When Be3 Si3 V1 Zr3 [Amm2, no. 38] is calculated with r²SCAN, the E_form is -0.63 eV atom⁻¹. When Ge1 S1 Se1 [Cc, no. 9] (temperature: 300, bands: hse06, carriers: holes, doping: 19) is calculated with r²SCAN's bands fitted to HSE06's (with spin-orbit coupling), the HSE06 band gap of the underlying bands, including spin–orbit coupling is 3.10 eV. We ran GGA-PBEsol on Li1 Si1 [I4_1/a, no. 88] and found that its PBEsol orientation-averaged coefficient of linear thermal expansion α at 300 K in the full quasiharmonic approximation is 17.0 ppm/°C, its degree of compensation of positive thermal expansion by NTE modes at T = 300 K, calculated with PBEsol is 0.0 % and its PBEsol product Bα_L² of the 0 K bulk modulus and the squared mean linear expansivity at 300 K is 13.5 J/(m³ K²). We ran isotropic Eliashberg theory in PBEsol on Hg1 Pd1 Ra1 [P6_3/mmc, no. 194] and found that its T_c (isotropic Migdal–Eliashberg) is 0.0 K. We ran Boltzmann equation in PET-MAD, on a structure that the potential relaxed and DFT didn't on Al1 O4 V1 [C2/m, no. 12] (temperature: 600) and found that its off-diagonal share of the lattice thermal conductivity at 600 K in an MLIP-based BTE calculation is 14 %, its relative contribution of four-phonon processes to the scattering of heat-carrying modes at 600 K, from the Boltzmann transport equation with a machine-learned potential is 11 % and its phonon mean free path at 50% cumulative lattice thermal conductivity at 600 K (BTE, machine-learning potential) is 15.5 nm. When Ge1 Na2 S2 [P2_1/m, no. 11] is calculated with r²SCAN, the E_form is -0.98 eV atom⁻¹. We ran r²SCAN+rVV10 on Ca1 Mg1 Na2 Sb2 [Pmc2_1, no. 26] and found that its wave-like tunneling fraction of the lattice thermal conductivity at 300 K from r2SCAN with van der Waals corrections is 8 %, its mean phonon Γ/ω (r2SCAN+vdW, 300 K) is 2.2 %, its phonon mean free path at 50% cumulative lattice thermal conductivity at 300 K (BTE, r2SCAN) is 16.9 nm, its isotopically pure average lattice thermal conductivity at 300 K (r2SCAN, BTE) is 1.34 W m-1 K-1, its 4-phonon to total scattering rate ratio for heat-carrying modes (phonon BTE, r2SCAN, 300 K) is 10 % and its κ_L along the highest-κ direction at 300 K (r2SCAN, BTE) is 1.53 W m-1 K-1. We ran r²SCAN+rVV10 on Ga1 N1 Th1 [P4/nmm, no. 129] and found that its median-to-maximum ratio of the plasma frequencies along the three principal axes is 1.